Calculated properties

TM run on hexagonal barium platinum boride (BaPt3B2) (P6/mmm) (remark: doubtful: it includes the strain energy of another functional's geometry) finished: formation energy per atom = -0.37 eV atom⁻¹
vdW-DF2 run on TaP (I41md), -1.2% uniaxial strain along [001] finished: volume = 16.9 Å³/atom
DFT (LDA) run on FeGa2Se4 (P-42m) (remark: not the ground state) finished: lowest optical phonon frequency at Γ (imaginary shown as negative) = 71.83 cm^-1
DFT (r2SCAN) run on tetragonal intermetallic Sc2RuPd (P4/mmm), at the lattice parameters of Sc2RuNi (remark: doubtful: differences from other cells or methods may come from unequal k-meshes, smearings or other settings) finished: lowest optical phonon frequency at Γ (imaginary shown as negative) = 143.3 cm^-1
DFT (r2SCAN) run on hexagonal intermetallic SrAg5 (P6/mmm) finished: a = 5.689 Å, c-axis lattice parameter = 4.627 Å, ρ = 8.028 g cm⁻³, average nearest-neighbour interatomic distance = 2.912 Å, shortest Ag–X distance (X in the first shell) = 2.837 Å, first-shell Ag bond distance (max.) = 2.844 Å [lab value: a = 5.67, c = 4.62 Å (hexagonal, x-ray diffraction), density 8.16 g/cm³ (hexagonal)]
hybrid DFT (HSE06) run on hexagonal cesium palladium hydride (CsPdH3) (P63/mmc) (remark: without LO-TO splitting) finished: maximum zone-center phonon frequency (no LO-TO splitting) = 1450 cm^-1
r2SCAN+D3(BJ) run on triclinic As1 In1 S3 Se1 (P1) (remark: doubtful: it includes the strain energy of another functional's geometry) finished: formation energy per atom = -0.35 eV atom⁻¹
hybrid DFT (HSE06) run on tetragonal Be2 Mg2 Se1 Te3 (P-4m2) finished: ρ = 4.215 g cm⁻³, average nearest-neighbour interatomic distance = 2.529 Å, a = 4.120 Å, c-axis lattice parameter = 12.26 Å, average of the 4 shortest interatomic distances from the Se site = 2.366 Å
rVV10 run on monoclinic F4 H2 Hg1 (C2/m) (remark: doubtful) finished: direction-averaged hole mass mh (harmonic mean) = 3.780 m₀
DFT-PBEsol run on monoclinic intermetallic Na4Ni5Pd (Cm) finished: bulk modulus = 58 GPa
DFT (r2SCAN) run on rhombohedral Hg2 Li2 P1 Sb1 (R3m), uniaxial [1-100] strain of -1.5% finished: N(E) within ~0.2 eV of EF = 0.064 states/eV per atom, strain energy = 0.899 meV/atom, uniaxial normal stress (compression negative) = -0.874 GPa
HSEsol run on tetragonal titanium iridium silicide (Ti2IrSi3) (P4/mmm), at the lattice parameters of Ru2IrSi3 finished: computed energy band gap = 0.00 eV
hybrid DFT (HSE06) run on orthorhombic Be1 Cd4 S1 Te4 (Imm2) finished: highest Γ-point phonon frequency of the simulation cell = 463.8 cm^-1
DFT-PBEsol run on orthorhombic ordered Zn0.5Hg0.5Te (Pmn21), under an applied pressure of 1 GPa (remark: without LO-TO splitting) finished: maximum zone-center phonon frequency (no LO-TO splitting) = 186 cm^-1
PBE0 run on monoclinic Al1 In3 N1 P3 (Cm), under +3.6% shear between [100] and [010] finished: computed energy band gap = 1.09 eV
PBEsol+D3 run on trigonal Cd3 Se2 Te1 (P3m1) finished: formation energy per atom = -0.42 eV atom⁻¹